DFT results

At the r²SCAN level, the antipolar Pbca phase of Hf₀.₅Zr₀.₅O₂ with Pb substituted on 6.25% of the cation sites and 3.12% of the O sites vacant for charge compensation (no applied stress, one SQS realization with cell contents Hf₁₅Zr₁₅Pb₂O₆₂) (remark: not checked against measurements) shows a shortest pseudocubic lattice parameter of 5.015 angstrom, a middle pseudocubic lattice parameter of 5.122 angstrom and a largest pseudocubic lattice parameter of 5.279 angstrom.
According to transition-state theory on r2SCAN+rVV10 (no better than guessing on published processes), the initial uptake of (tert-butyl)phosphine with no inhibitor on bare Si(100), with buckled dimers (p(2×2)) versus methylated amorphous SiO2 (a model of SiOCH), with 2.8 Si-CH3 and 1.4 OH per nm² (precursor pressure of 10 Pa) (remark: this method missed its lab check on sticking probabilities; first steps on ideal surfaces, not a film's selectivity; one patch of a glass that a learned potential made; the limits are for a further step that takes 1 s or no time; the slab may have a lower form; this approach missed its lab check on selectivity; uptake on SiOCH may be too low; uptake on bare Si may be too low) has a log10(uptake rate on bare Si / uptake rate on SiOCH) at 500 °C (lower bound) of 17.7, a log10(uptake rate on bare Si / uptake rate on SiOCH) at 600 °C (lower bound) of 15.0, an upper limit on the base-10 logarithm of the ratio of precursor uptake rates on bare silicon versus SiOCH at 500 °C of 20.2 and an upper limit on the base-10 logarithm of the ratio of precursor uptake rates on bare silicon versus SiOCH at 600 °C of 18.4.
According to ωB97X-D3(BJ), gaseous MoHCl3⁺ (doublet, cation of: trichlorohydridomolybdenum) has a minimum Hirshfeld spin population on any Cl atom of 0.02 and a maximum Hirshfeld atomic spin population for Cl of 0.15.
At the rev-vdW-DF2 level, ZrI₄ in C2/c (remark: not checked against measurements; has imaginary modes) shows a harmonic ΔG of formation from Zr(s) + I2(g) at 200 °C and 1 bar I2 of -0.933 eV per atom, a harmonic ΔG of formation from Zr(s) + I2(g) at 300 °C and 1 bar I2 of -0.872 eV per atom and a harmonic ΔG of formation from Zr(s) + I2(g) at 400 °C and 1 bar I2 of -0.813 eV per atom.
At the DD-r2SCAN level, the vacancy-F pair (V_Si–F_O) in quartz (SiO₂) in P3₂21 (lowest formation energy configuration for each q) (remark: the supercell may bias an open shell's anisotropy; not checked against measurements) shows an algebraically smallest eigenvalue of P_ij, the elastic dipole tensor, in the 0 charge state (positive if the crystal expands) of -15.8 eV, a middle principal value of the elastic dipole tensor P_ij at q = 0 (positive = expands the crystal) of 5.4 eV and a maximum eigenvalue of the elastic dipole tensor P_ij for q = 0 (positive = expansive) of 8.3 eV.
At the r2SCAN with half a core hole level, an O atom (neighbours Ga at 1.84 Å (which has 4 O), Zn at 1.92 Å (4 O), In at 2.17 Å (6 O), In at 2.59 Å (5 O); 2.63 Å from the defect) at an O vacancy (charge 0; the missing O was bonded to 2 In and 1 Ga; nearest metals In at 1.6 Å, In at 1.8 Å, In at 2.7 Å, Ga at 2.8 Å and Ga at 3.4 Å) in a-In–Ga–Zn–O with cation ratio In:Ga:Zn = 2:1:1 (spectrum broadened by 1 eV, photon energies calibrated using the experimental ZnO peak) (remark: not checked against measurements; a learned potential made the glass) shows a peak absorption cross section at the oxygen K edge (1st peak out of 4) of 0.94 Mb, a peak absorption cross section at the oxygen K edge (2nd peak out of 4) of 1.13 Mb, an absolute height of the 3rd of 4 oxygen K-edge absorption peaks of 0.63 Mb and an oxygen K-edge X-ray absorption cross section at peak 4 of 4 of 0.45 Mb.
At the r2SCAN+rVV10 level, SiBr₄ adsorbed on the Ir(111)(2×2)-O surface with O in fcc hollows at 1/4 ML (molecular adsorption, coverage 0.98 nm⁻²) (remark: at best metastable, as a reacted form is lower in r2SCAN+rVV10) shows a closest bonding distance of adsorbate Br to surface Ir of 2.51 angstrom, a closest bonding distance of adsorbate Si to surface Ir of 2.45 angstrom, a closest bonding distance of adsorbate Si to surface O of 1.71 angstrom and a largest change in d(Br–Si) from the free to the adsorbed molecule of 0.329 angstrom.
According to RPBE at r2SCAN's lattice, the Ti-C pair (Ti_Hf–C_O) in HfO₂ in Pca2₁ (charge state -2, 4-fold coordinated O site, C1 symmetry) has a C-Ti bond distance at the defect site of 1.867 angstrom.